VCrMnGe (F-43m), neutral V-on-Mn antisite, 32-atom cell
functional: r2SCAN+rVV10
remark: doubtful
density of electronic states g(E) within roughly 0.4 eV on either side of the Fermi level: 0.483 states/eV per atom
spin polarisation near the Fermi level: -81.65 %
total magnetic moment per cell: 18 μ_B
maximum spin magnetic moment on a single atom: 1.963 μ_B

PtTe2 (P-3m1), Be substituting for Pt, 1 in 9
functional: r2SCAN
density of electronic states g(E) within roughly 0.4 eV on either side of the Fermi level: 0.335 states/eV per atom

In3Ag8 (C2/m)
functional: OFR2
density of electronic states g(E) within roughly 0.4 eV on either side of the Fermi level: 0.279 states/eV per atom

Zn7Ga3 (P-1), neutral Zn vacancy (site 2 of 4), 30-atom cell
functional: HISS
remark: doubtful
density of electronic states g(E) within roughly 0.4 eV on either side of the Fermi level: 0.202 states/eV per atom